DFT results

cubic ScWCr4 (No. 216) / r2SCAN / calculated band-gap energy 0.00 eV
orthorhombic ZnAlON (No. 29) / HSE06 / calculated band-gap energy 2.72 eV
KSrAsO4·8H2O (I41md) / HSE06 / calculated band-gap energy 6.34 eV
CsPuBr2Cl6 (P-1) / r2SCAN+U / calculated band-gap energy 0.79 eV
monoclinic La2PdAu (No. 11) / r2SCAN / calculated band-gap energy 0.00 eV
K2NaNpSe4 (P2/m) / HSE06 / calculated band-gap energy 0.93 eV
AlVO4 (C2/m) / HSE06 / calculated band-gap energy 3.87 eV
SrInI2Br (Cmcm) / HSE06 / calculated band-gap energy 3.50 eV